Calculated properties

| Crystal | Symmetry | System | Method | Remark | Result |
|---|---|---|---|---|---|
| ScCoIr2B2 | Cccm | +2% biaxial strain in the (010) plane | HSE | doubtful: the differences between the cells may be largely numerical noise or rounding | density of states N(E) averaged over approximately EF ± 0.4 eV 0.250 states/eV per atom |
| Ta4Nb2Mo3W3 | I4/mmm | - | HSEsol | - | density of states N(E) averaged over approximately EF ± 0.4 eV 0.610 states/eV per atom |
| CrB4 | Pnnm | - | PBEsol+SOC | - | density of states N(E) averaged over approximately EF ± 0.4 eV 0.117 states/eV per atom |
| AgPd₂Lu | No. 12 | - | AM05 | - | density of states N(E) averaged over approximately EF ± 0.4 eV 0.400 states/eV per atom |
| CuGe₂As₃ | No. 8 | - | HSE | - | density of states N(E) averaged over approximately EF ± 0.4 eV 0.059 states/eV per atom |
| LaHgHfSb3 | P21/m | - | r2SCAN+D3(BJ) | - | density of states N(E) averaged over approximately EF ± 0.4 eV 0.339 states/eV per atom |
| ordered GeTe₀.₅Se₁.₅ | No. 164 | - | HSE | - | density of states N(E) averaged over approximately EF ± 0.4 eV 0.459 states/eV per atom |
| RhCoSi₄ | No. 123 | - | HSE | - | density of states N(E) averaged over approximately EF ± 0.4 eV 0.173 states/eV per atom |
| ScLu₃B₈ | No. 191 | +2% biaxial strain in (11-20), no Poisson relaxation | GGA-PBEsol | - | density of states N(E) averaged over approximately EF ± 0.4 eV 0.297 states/eV per atom; energy difference ΔE with respect to the unstrained lattice 12.62 meV/atom; half-trace of the in-plane stress tensor (compression negative) 9.086 GPa |
| ScAgGa | Imm2 | - | r2SCAN+SOC | doubtful: the average over energy may be far from the value at the Fermi level itself, and can even change the other way | density of states N(E) averaged over approximately EF ± 0.4 eV 0.503 states/eV per atom |
| MoTiV₂S₈ | No. 25 | - | rVV10 | - | density of states N(E) averaged over approximately EF ± 0.4 eV 0.516 states/eV per atom; spin polarization near the Fermi level 18.00 %; GH 25.38 GPa; Young's modulus E in the Hill approximation 65.55 GPa; largest local magnetic moment (spin contribution) 0.779 μ_B; νH 0.292 |
| ordered Ta₀.₅Nb₀.₅W | No. 71 | - | r2SCAN+D3(BJ)-ATM+SOC | - | density of states N(E) averaged over approximately EF ± 0.4 eV 0.735 states/eV per atom |